Simulation summary

We ran hybrid DFT (HSE06) on Y2O2(O2) (C2/m) and found that its computed smallest valence-to-conduction band separation at the same k-point is 5.94 eV. When TiTa6Mo5 (Cmmm) is calculated with Eliashberg theory (on r2SCAN's linear response, with PBEsol's spin-orbit correction), the Sommerfeld constant from r2SCAN with any spin-orbit coupling correction included is 41.15 mJ/(mol K²), the anisotropic Eliashberg Tc with the r2SCAN functional (incl. SOC correction, if any) is 1.9 K, the electron-phonon coupling parameter λel-ph is 0.55, the Tc (isotropic Migdal–Eliashberg) is 1.8 K, the superconducting gap variation across the Fermi surface (r2SCAN, SOC-corrected where applicable) is 39 % and the intrinsic London penetration depth from r²SCAN, with any correction for spin-orbit coupling is 48 nm. We ran DFT (r2SCAN) on Sr2Pd4In3 (Cmce) and found that its Drude plasma frequency calculated with r2SCAN is 3.66 eV, its electrical resistivity of a square nanowire 8 nm wide at 300 K (r2SCAN) is 48.8 μΩ cm, its Ziman resistivity ρe-ph at T = 77 K (r²SCAN) is 7.25 μΩ cm, its r2SCAN Drude scattering time τ at 300 K is 10.8 fs, its temperature coefficient of resistivity (TCR) due to electron-phonon scattering at 300 K, calculated with r2SCAN is 0.343 % per K and its electrical resistivity anisotropy ratio (max/min) is 1.34. When CaCuP (P63/mmc) is calculated with r2SCAN, from the Fermi surface, the mean plasma energy ħω_p is 0.52 eV. When AgAsO2 (Pna21) is calculated with DFT (r2SCAN), the V/N is 15.1 Å3/atom. We ran r2SCAN's bands fitted to HSE06's (with spin-orbit coupling) on ZnBe2Te3 (Imm2) (temperature: 600, bands: hse06, carriers: holes, doping: 19) and found that its SOC-included HSE06 gap of the input bands is 2.36 eV. When La2CdO4 (Fd-3m) is calculated with strained cells' stresses (r2SCAN), the longitudinal elastic modulus (AMSET input) is 149 GPa. When Ag2HgSnTe4 (I-42m) is calculated with Boltzmann equation in r2SCAN+rVV10 (remark: without scattering by electrons), the highest-to-lowest directional ratio of lattice thermal conductivity κl at 300 K obtained by solving the BTE with r2SCAN force constants is 1.04, the smallest eigenvalue of the κL tensor at 300 K (r2SCAN-BTE) is 0.67 W/(m·K) and the average κ_lat (r2SCAN+vdW, 300 K) is 0.70 W/(m·K).